Simulation summary

Ta4CrW3N4 (I4mm), biaxially strained by +3% in the (001) plane; LAK; D(E) averaged from about 0.4 eV below to about 0.4 eV above E_F: 0.317 states/eV per atom
PtF2 (Pa-3); vdW-DF-cx; D(E) averaged from about 0.4 eV below to about 0.4 eV above E_F: 0.661 states/eV per atom
Cu9AuSn2 (P4/mmm); DFT-PBEsol; D(E) averaged from about 0.4 eV below to about 0.4 eV above E_F: 0.296 states/eV per atom; G_VRH: 52.26 GPa; aggregate Young's modulus Y (VRH): 139.7 GPa; elastic constant C11: 193.9 GPa; elastic constant C12: 107.6 GPa; elastic constant C13: 124.3 GPa
Cu10AlPt (P-62m); DFT (LDA); D(E) averaged from about 0.4 eV below to about 0.4 eV above E_F: 0.346 states/eV per atom
ZrTa2Fe3 (P4/mmm), opposite spins on successive (100) layers; DFT-PBEsol; D(E) averaged from about 0.4 eV below to about 0.4 eV above E_F: 0.894 states/eV per atom; largest local magnetic moment (spin contribution): 0.948 μB; energy relative to the ferromagnetically initialized state: 11.13 meV per Fe atom
NbPd3Ge2 (P63/mmc), in the NbNi3Ge2 lattice; DFT-PBEsol; D(E) averaged from about 0.4 eV below to about 0.4 eV above E_F: 0.581 states/eV per atom
Mn3Se4 (P63/m), opposite spins on successive (0001) layers; DFT-r2SCAN; D(E) averaged from about 0.4 eV below to about 0.4 eV above E_F: 0.487 states/eV per atom; largest local magnetic moment (spin contribution): 4.020 μB; energy relative to the FM-initialized state: -10.60 meV per Mn atom
Ga2Al6P6BiSb (Cm), at 1 GPa; DFT-r2SCAN (remark: doubtful: the average over energy may be far from the value at the Fermi level itself, and can even change the other way); D(E) averaged from about 0.4 eV below to about 0.4 eV above E_F: 0.074 states/eV per atom
Ti2NbAl9 (C2/m), biaxially strained by +3% in the (001) plane; DFT-r2SCAN; D(E) averaged from about 0.4 eV below to about 0.4 eV above E_F: 0.328 states/eV per atom; E(ε) − E(0): 21.20 meV per atom; avg. in-plane stress (+ = tension): 6.986 GPa
Pb8SiC7 (P3m1), P = 2 GPa; rev-vdW-DF2; D(E) averaged from about 0.4 eV below to about 0.4 eV above E_F: 0.351 states/eV per atom
HfSnTe4 (P-3m1), P = 2 GPa; rev-vdW-DF2; D(E) averaged from about 0.4 eV below to about 0.4 eV above E_F: 0.432 states/eV per atom
U2Cu4P5 (I4/mmm); PBEsol+D3(BJ); D(E) averaged from about 0.4 eV below to about 0.4 eV above E_F: 0.882 states/eV per atom; spin polarization near the Fermi level: 43.73 %; largest local magnetic moment (spin contribution): 1.008 μB
tungsten disilicide (Pnma), biaxially strained by -1.6% in the (001) plane; DFT-r2SCAN; D(E) averaged from about 0.4 eV below to about 0.4 eV above E_F: 0.095 states/eV per atom; E(ε) − E(0): 10.68 meV per atom; avg. in-plane stress (+ = tension): -7.821 GPa
WMo2CrC4 (Pmm2), Pmm2 order with 22% unlike pairs; DFT-PBEsol; D(E) averaged from about 0.4 eV below to about 0.4 eV above E_F: 0.260 states/eV per atom; energy measured from that of the Pmm2 ordering with an unlike-pair fraction of 44%: 0.597 meV per atom
W4Ta3Mo9 (Pm-3m), biaxially strained by +2.4% in the (110) plane; DFT-PBEsol; D(E) averaged from about 0.4 eV below to about 0.4 eV above E_F: 0.478 states/eV per atom; E(ε) − E(0): 23.02 meV per atom; avg. in-plane stress (+ = tension): 9.828 GPa
BaPb3 (R-3m), under uniaxial strain of +1.5% in the [0001] direction; DFT-PBEsol; D(E) averaged from about 0.4 eV below to about 0.4 eV above E_F: 0.504 states/eV per atom; tension-positive uniaxial stress: 0.881 GPa
Sc6Ru3Au2 (Immm); TM; D(E) averaged from about 0.4 eV below to about 0.4 eV above E_F: 0.519 states/eV per atom
HfZr6In (Amm2), +1.6% uniaxial strain along [001]; HSE12s; D(E) averaged from about 0.4 eV below to about 0.4 eV above E_F: 1.007 states/eV per atom
NiAuCuIn (P4222); DFT-PBEsol; D(E) averaged from about 0.4 eV below to about 0.4 eV above E_F: 0.423 states/eV per atom; ω_max(Γ) of the simulation cell: 209.8 cm^-1; ΔE vs. F-43m order: -1.078 meV per atom
Ru6Al4SiGe (C2/m), uniaxial strain ∥ [100]: +1%, transverse dimensions constant; DFT-r2SCAN; D(E) averaged from about 0.4 eV below to about 0.4 eV above E_F: 0.548 states/eV per atom; E(ε) − E(0): 1.582 meV per atom; tension-positive uniaxial stress: 3.904 GPa
μ-Nb6Co7 (R-3m); DFT-r2SCAN; D(E) averaged from about 0.4 eV below to about 0.4 eV above E_F: 1.011 states/eV per atom; spin polarization near the Fermi level: -10.55 %; largest local magnetic moment (spin contribution): 1.820 μB
Ti6VAl5 (P2/m); r2SCAN+rVV10; D(E) averaged from about 0.4 eV below to about 0.4 eV above E_F: 0.866 states/eV per atom
WHf3S4Se4 (Cm), Cm-type order, 50% pairs of dissimilar atoms; EV93 (remark: doubtful: a label or description may not fit the structure that was computed); D(E) averaged from about 0.4 eV below to about 0.4 eV above E_F: 0.386 states/eV per atom
Zr3Ta5N8 (Amm2), in the Ta5Nb3N8 lattice; rVV10; D(E) averaged from about 0.4 eV below to about 0.4 eV above E_F: 0.321 states/eV per atom